DFT results

When BaIr2B2(101) surface (space group #139) (slab thickness = 7.4 Å) is calculated with PET-MAD-S 1.6 (machine-learned potential), the surface energy is 1.41 J/m².
We ran SCAN+rVV10 on CoAsTe(001) surface (space group #198) (slab thickness = 8.9 Å) and found that its electron affinity is 4.72 eV.
When NaAg3ZrSe3S (space group #160) is calculated with GAM, the longitudinal speed of sound in a polycrystal is 2.781 km/s, the transverse speed of sound in a polycrystal is 1.453 km/s and the elastic Debye temperature is 156.0 K.
When Nb3Ni2 (space group #139) is calculated with HSE06, the density of states within about 0.4 eV of the Fermi level is 0.687 states/eV per atom.